Task: estimate the RPBE on rescaled r2SCAN geometries result for a free-standing 0.95 nm thick (100) film of Mo (Im-3m) (6 atomic layers) (remark: not checked against measurements).
Answer: formation energy per atom relative to the parent bulk crystal at 0 K 0.625 eV per atom and excess energy normalized by the nominal surface area at 0 K 2.98 J/m2